DFT results

| Compound | Symmetry | Theory | Theoretical direct band gap [eV] |
|---|---|---|---|
| rhombohedral NaLaIn2I6 | R3, no. 146 | evGW@r2SCAN | 5.080 |